* gaseous Nb(O)Me, name: methyloxoniobium: binary-encounter-Bethe (BEB) theory on G0W0 levels//ωB97X-D3(BJ) (remark: not checked against measurements) Maxwellian EII rate coefficient at kT_e = 2 eV 8.2e-16 m³/s, Maxwellian EII rate coefficient at kT_e = 3 eV 4.6e-15 m³/s, Maxwellian EII rate coefficient at kT_e = 5 eV 2.2e-14 m³/s, Maxwellian EII rate coefficient at kT_e = 10 eV 9.2e-14 m³/s
* amorphous In-Ga-Zn-O (In:Ga:Zn = 1:3:2), O atom (bonded to 2 Ga and 1 Zn; to 1 In, 2 Ga and 1 Zn without the defect; 3.04 Å from the defect) at interstitial H (charge +1; as a hydroxyl; nearest metals Zn at 2.2 Å, Zn at 2.4 Å, In at 2.6 Å, Zn at 2.6 Å and Ga at 2.9 Å): r2SCAN (remark: not checked against measurements; a learned potential made the glass; without the cell's charged background, about 0.2 eV higher per unit of positive charge; with the core hole its sign may differ) ΔE_B(O 1s, initial state) with respect to the pristine-film O average 0.03 eV, initial-state O 1s core-level binding energy shift relative to the same atom in the defect-free structure 0.17 eV
* rutile titanium dioxide in No. 136, palladium substitutional on titanium (PdTi), charge -2, spin 1, about D2h symmetry, nucleus: Ti with 6 O at 1.86 to 2.01 Å, 2.93 Å from the atom with the most spin, mean of 2 alike: DD-PBE0 on HSE06 geometries atomic spin population (Voronoi partitioning) 0.000 electrons
* rutile tin dioxide in No. 136, interstitial vanadium atom, in the lowest form on its migration path: PBEsol (remark: the supercell may bias an open shell's anisotropy; not checked against measurements) min eig(P_ij), elastic dipole tensor, q = +4, E_F − E_VBM = 0 (positive for expansion) 8.5 eV, middle principal elastic dipole moment at charge +4, Fermi level at VBM (sign convention: positive expands the crystal) 10.8 eV, largest eigenvalue of the defect force-dipole tensor at charge +4, with the Fermi level at the valence band edge (positive when the defect expands the lattice) 18.5 eV
* amorphous In-Ga oxide (In:Ga = 2:1), O atom (bonded to 2 In and 1 Ga; 2.92 Å from the defect) at an O vacancy holding one H (charge +1; as H on metal; the missing O was bonded to 2 In and 2 Ga; nearest metals Ga at 1.8 Å, Ga at 2.6 Å, In at 2.7 Å, Ga at 3.5 Å and Ga at 3.5 Å): r2SCAN (remark: such values missed their lab check; a learned potential made the glass; includes a lasting rearrangement of the glass) ¹⁷O quadrupolar coupling constant C_Q 5.43 MHz, η (EFG) 0.07
* monoclinic hafnium oxide in No. 14, tin–carbon defect pair (SnHf–CO), charge -1, spin 1/2, on the O site with 4 Hf at a mean 2.20 Å, about C1 symmetry, nucleus: O with 3 Hf at 2.08 to 2.14 Å, 2.68 Å from the atom with the most spin: PBEsol on HSE06 geometries (remark: this charge is never the stable one) ¹⁷O Fermi contact term -10.8 MHz, anisotropic ¹⁷O hyperfine coupling constant b (A∥ = a + 2b) -8.88 MHz, C_Q(¹⁷O) 1.30 MHz, atomic spin population (Voronoi partitioning) 0.057 electrons
* beta-Ga2O3 in C2/m, Be on Ga's site next to C on O's site, charge 0, spin 1/2, on the Ga site with 4 O at a mean 1.84 Å and the O site with 3 Ga at a mean 1.87 Å, about C1 symmetry, nucleus: O with 1 Be at 1.67 Å and 3 Ga at 2.00 to 2.09 Å, 2.8 Å from the atom with the most spin: HSE06 (remark: this charge is never the stable one) atomic p spin population ρ_p (PAW sphere) 0.019 electrons
* O-site N with added H close to the a-HfO2/a-In2O3 interface, 2.3 Å into the amorphous In2O3 from interface 1: HISS (remark: one site in one model; the glass itself may hold the carrier; the passivant doesn't stay bonded at the defect; includes a wider rearrangement of the stack; its depth differs with its charge; the same calculation in HSE06 missed its lab check) thermodynamic transition level ε(+6/0) relative to the valence band maximum of amorphous In2O3 2.34 eV
* gas-phase ligand exchange AlH(CH3CH(CH3)O)(CH3) + AlH3 → AlH2(CH3CH(CH3)O) + AlH2(CH3): PBE0-D3(BJ)//ωB97X-D3(BJ) (remark: not checked against measurements) ΔH_r(T = 298 K) 2.7 kJ mol⁻¹
* reaction Rh(EtCp)(cod)* + H* → Rh(cod)* + EtCpH* on Rh(111) precovered with 10.2 H per nm², 1.57 nm² cell, EtCpH: 1-ethylcyclopentadiene, cod: 1,5-cyclooctadiene: optB88-vdW//rev-vdW-DF2 (remark: the same calculation in rev-vdW-DF2 missed its lab check on clean surfaces' barriers; the barrier may be too high, as the path starts above the reactants' lowest state; the path may rise further; a lower path may have been missed; only an estimate, as no saddle converged) energy barrier measured from the isolated adsorbed reactants 1.31 eV
* saddle point for F diffusing into stepped Mo(321), the most weakly bound atom of an adsorbed layer of 10.8 F atoms/nm² (6 per cell), with the others left on the surface, between its most stable site up to 2.15 Å deep and that 2.15 to 4.3 Å deep: rev-vdW-DF2 magnitude of the largest host-atom displacement from all F in the simulation cell 0.50 Å, elastic energy stored in the cell's host lattice by all its fluorine atoms 3.10 eV
* HZO in No. 7, titanium–carbon defect pair (TiHf–CO), polar orthorhombic phase, Hf and Zr in alternate (001) planes, charge +2, on the O site with 2 Hf at 2.04 to 2.13 Å and 1 Zr at 2.17 Å, atom: Ti with 6 O at 1.95 to 2.21 Å and 1 C at 1.98 Å, part of the defect: HSE06 ΔSCF on r2SCAN geometries (remark: such values missed their lab check, which had only other elements) Ti 2p core-level shift with respect to Ti_Hf in the 0 charge state -1.73 eV